cubic HfN (space group No. 225), one Br atom captured by the Hf monovacancy by PBEsol on rescaled r2SCAN geometries (remark: not checked against measurements; the small cell strains the interstitial, raising its energy) -> log10 of the vacancy-to-host-atom ratio at which half of the bromine is trapped at 100 °C -71.8, log10 of the vacancy-to-host-atom ratio at which half of the bromine is trapped at 400 °C -40.0, log10 of the vacancy-to-host-atom ratio at which half of the bromine is trapped at 800 °C -25.3
wurtzite ZnO with Ca on 25% of the cation sites, (0001) film at 0% biaxial strain, one quasi-random Zn36Ca12O48 cell, lowest unconstrained path found for polarization reversal in 48 formula units by HSE06 on r2SCAN+rVV10 geometries -> computed energy gap (at the transition state) 3.1 eV
2H-WSe2, Se-site Cl (Cl_Se), total magnetization (μB): 0 for q = +1, 1 for q = 0 by DD-r2SCAN + one-dimensional multiphonon theory with HSE06 coupling (remark: from an extrapolated curve; near or past the s-wave limit, so it only shows fast capture; such values missed their lab check badly, and real capture can be far faster) -> direct multiphonon electron capture cross-section at 300 K, charge state +1 4.2e-13 cm²
bare (111)-oriented aluminum surface, O atom (bonded to N, and to Al of the surface) of intact adsorbed N2O, adsorption density 0.91 nm⁻² by r2SCAN+rVV10 (remark: at best metastable, as a reacted form is lower) -> length of the O–N bond 1.31 Å, d(O–Al_surf) 1.91 Å, Δz above the uppermost heavy atom of the adsorbate-free surface 2.3 Å
amorphous Ga-Zn-O with Ga:Zn = 1:1, O atom (bonded to 2 Ga and 1 Zn at 1.81 to 1.94 Å), quenched sample no. 8, free of defects by r2SCAN meta-GGA (remark: such values missed their lab check; a learned potential made the glass) -> NQCC C_Q for ¹⁷O 4.29 MHz, electric-field-gradient (EFG) asymmetry η 0.46
(101)-oriented alpha-cristobalite SiO2 with 4.9 Q3 Si-OH surface sites per nm², band of the O-H stretch of hydrogen-bonded OH bonded to Si (one mode per cell) at the reacting site before the step Zn-O-H* + Hf(NMe2)4 → Zn-O-Hf(NMe2)3* + HNMe2 (earlier: ZnMe2 binds at O-H and loses Me as CH4, then H2O replaces the grafted group's Me with OH, releasing CH4), cell covering 1.6 square nanometres by r2SCAN+rVV10 (remark: such values missed their lab check in r2SCAN+rVV10; rough for a hydrogen-bonded group) -> band position with Morse anharmonic correction 2655 cm-1
gaseous As(OH)2, name: dihydroxoarsenic by G0W0@ωB97X-D3(BJ)//ωB97X-D3(BJ) (remark: not checked against measurements) -> binding energy of occupied level 1, counted from the highest, with levels of like energy grouped 7.9 eV, binding energy of occupied level 2, counted from the highest, with levels of like energy grouped 11.5 eV, binding energy of occupied level 3, counted from the highest, with levels of like energy grouped 11.9 eV, binding energy of occupied level 4, counted from the highest, with levels of like energy grouped 12.0 eV, binding energy of occupied level 5, counted from the highest, with levels of like energy grouped 12.7 eV, binding energy of occupied level 6, counted from the highest, with levels of like energy grouped 13.3 eV
fluorinated monoclinic HfO2(001), with 7.6 bridging F per nm², C atom (in C5HF6O2; bonded to 3 F and C; C-F 1.33 to 1.34 Å, C-C 1.54 Å) of reacted hexafluoroacetylacetone (enol) (split into C5HF6O2 (on Hf) and H (on O)), coverage 0.95 per nm² by HSE06 ΔSCF on r2SCAN+rVV10 geometries (remark: not checked against measurements; one of several forms of this termination; the surface is metastable, as it has a lower form; other products may be lower) -> C 1s core-level shift (CLS) referenced to C in gas-phase hfacH bound to 3 F and C with bond lengths to heavy atoms of 1.32, 1.34, 1.35 and 1.54 Å -0.73 eV
wurtzite-structured Zn0.67Mg0.33O(0001) thin film with rhenium (0001) top and bottom electrodes shorted together, hcp rhenium contacts strained to fit a film 8 cation layers thick, ordered alloy with the less common cation in zigzag chains, single polarization domain by r2SCAN+rVV10 (remark: not checked against measurements; an interface reacted; a band edge is near the Fermi level in r2SCAN+rVV10, so carriers may spill into the film) -> out-of-plane polarization at the film center normalized to the bulk value 102 %
amorphous In-Zn-O with In:Zn = 1:1, Zn atom (bonded to 4 O at 1.92 to 2.02 Å) (the higher in coupling of 2 such), quenched sample no. 7, free of defects by HSE06 on r2SCAN geometries (remark: such values missed their lab check; a learned potential made the glass) -> ⁶⁷Zn quadrupolar coupling constant C_Q 25.2 MHz
chlorine-terminated silicon (111) with one chlorine atom on each outermost silicon atom, Xe atom (no bond to the surface) of reacted XeF2 (split into Xe (with no bond to the surface) and 2 × F (on Si)), adsorption density 0.87 nm⁻² by r2SCAN on r2SCAN+rVV10 geometries (remark: other products may be lower) -> Xe Bader charge (ground state) 0.01 e, Bader atomic charge q(Xe) in the core-hole final state, hole charge counted 0.98 e, increase in the adsorbate's Bader electron population with the core hole (an overestimate of the charge transfer) 0.05
(0001)-oriented α-Al2O3 with a hydroxylated surface (15.3 bridging OH sites/nm²), band of the torsion of CH3 bonded to Si (mixed with the skeletal bend at OH bonded to two Al; skeletal bend at Al bonded to six O; 4 modes per cell) at the reacting site before the step O-SiMe3* + Al2Me6 → O-Al2Me5* + SiMe4 (earlier: SiMe3(NMe2) binds at O-H and loses NMe2 as HNMe2), cell covering 1.4 square nanometres by r2SCAN+rVV10 (remark: not checked against measurements; less sure, as it couples to atoms that were held) -> IR intensity per cell with the field normal to the surface 11 km/mol